a-In–Ga–Zn–O with cation ratio In:Ga:Zn = 2:1:2, Zn atom (bonded to 4 O; 2.95 Å from the defect) at interstitial H (charge +1; as a hydroxyl; nearest metals Ga at 2.4 Å, Zn at 2.4 Å, Ga at 2.9 Å, Zn at 3.0 Å and In at 3.3 Å)
functional: r2SCAN
remark: not checked against measurements; a learned potential made the glass; without the cell's charged background, about 0.2 eV higher per unit of positive charge; with the core hole its sign may differ
initial-state Zn 1s core-level binding energy shift relative to the Zn average in the defect-free film: 0.60 eV
ΔEB(Zn 1s, initial state) with respect to the same site in the defect-free cell: -0.13 eV

amorphous In-Zn oxide (In:Zn = 1:3), Zn atom (bonded to 5 O; 3.41 Å from the defect) at an O vacancy with one H 3.9 Å away (charge -1; as H on metal; the missing O was bonded to 1 In and 3 Zn; the metals nearest to the vacant site are Zn at 1.5 Å, Zn at 1.7 Å, Zn at 1.8 Å, Zn at 2.6 Å and Zn at 2.9 Å)
functional: r2SCAN
remark: not checked against measurements; a learned potential made the glass; metals trap two of the electrons, and in HSE06 such forms are almost never as stable as charge +1; without the cell's charged background, about 0.2 eV higher per unit of positive charge; with the core hole its sign may differ
initial-state Zn 1s core-level binding energy shift relative to the Zn average in the defect-free film: -0.16 eV
ΔEB(Zn 1s, initial state) with respect to the same site in the defect-free cell: 0.05 eV

melt-quenched amorphous InGaZnO4 (quench rate 3 K/ps), Zn atom (bonded to 4 O; to 5 O without the defect; 2.31 Å from the defect) at an O vacancy holding one H (charge +1; as H on metal; the missing O was bonded to 2 In and 2 Zn; nearest metals Zn at 1.9 Å, In at 2.0 Å, Zn at 2.3 Å, In at 2.4 Å and Ga at 3.4 Å)
functional: r2SCAN
remark: not checked against measurements; a learned potential made the glass; without the cell's charged background, about 0.2 eV higher per unit of positive charge; with the core hole its sign may differ
initial-state Zn 1s core-level binding energy shift relative to the Zn average in the defect-free film: 0.13 eV
ΔEB(Zn 1s, initial state) with respect to the same site in the defect-free cell: 0.57 eV

a-In-Zn-O (cation ratio In:Zn = 1:5), Zn atom (bonded to 3 O and 1 H; to 3 O without the defect; 1.68 Å from the defect) at interstitial H (charge -1; as H on metal; nearest metals Zn at 1.7 Å, Zn at 1.7 Å, Zn at 2.9 Å, Zn at 3.1 Å and Zn at 3.2 Å)
functional: r2SCAN
remark: not checked against measurements; a learned potential made the glass; usually not the lowest form at this charge; without the cell's charged background, about 0.2 eV higher per unit of positive charge; with the core hole its sign may differ
initial-state Zn 1s core-level binding energy shift relative to the Zn average in the defect-free film: 0.14 eV
ΔEB(Zn 1s, initial state) with respect to the same site in the defect-free cell: -0.51 eV

a-In–Ga–Zn–O with cation ratio In:Ga:Zn = 5:1:6, Zn atom (bonded to 5 O; 3.96 Å from the defect) at an O vacancy (charge 0; the missing O was bonded to 4 Zn; nearest metals Zn at 1.6 Å, Zn at 1.6 Å, Zn at 1.7 Å, Zn at 2.1 Å and Ga at 3.5 Å)
functional: r2SCAN
remark: not checked against measurements; a learned potential made the glass; with the core hole its sign may differ
initial-state Zn 1s core-level binding energy shift relative to the Zn average in the defect-free film: -0.42 eV
ΔEB(Zn 1s, initial state) with respect to the same site in the defect-free cell: -0.15 eV

a-In-Zn-O (cation ratio In:Zn = 1:2), Zn atom (bonded to 4 O; 2.91 Å from the defect) at an O vacancy (charge +2; the missing O was bonded to 1 In and 3 Zn; nearest metals Zn at 2.1 Å, Zn at 2.3 Å, In at 2.6 Å, Zn at 2.9 Å and Zn at 2.9 Å)
functional: r2SCAN
remark: not checked against measurements; a learned potential made the glass; without the cell's charged background, about 0.2 eV higher per unit of positive charge; with the core hole its sign may differ
initial-state Zn 1s core-level binding energy shift relative to the Zn average in the defect-free film: 0.31 eV
ΔEB(Zn 1s, initial state) with respect to the same site in the defect-free cell: 0.20 eV

amorphous Ga-Zn oxide (Ga:Zn = 1:5), Zn atom (bonded to 4 O; 3.66 Å from the defect) at an O vacancy (charge 0; the missing O was bonded to 1 Ga and 3 Zn; nearest metals Ga at 1.5 Å, Zn at 1.6 Å, Zn at 2.7 Å, Zn at 2.8 Å and Zn at 3.1 Å)
functional: r2SCAN
remark: not checked against measurements; a learned potential made the glass; with the core hole its sign may differ
initial-state Zn 1s core-level binding energy shift relative to the Zn average in the defect-free film: -0.23 eV
ΔEB(Zn 1s, initial state) with respect to the same site in the defect-free cell: -0.11 eV

amorphous In-Ga-Zn oxide (In:Ga:Zn = 2:1:3), Zn atom (bonded to 4 O; 3.90 Å from the defect) at two interstitial H from a split H2 (charge 0; as one H on metal and a hydroxyl; the metals nearest to either H are Zn at 1.7 Å, Zn at 1.8 Å, Zn at 2.2 Å, In at 2.6 Å and In at 2.8 Å)
functional: r2SCAN
remark: not checked against measurements; a learned potential made the glass; with the core hole its sign may differ
initial-state Zn 1s core-level binding energy shift relative to the Zn average in the defect-free film: 0.18 eV
ΔEB(Zn 1s, initial state) with respect to the same site in the defect-free cell: 0.04 eV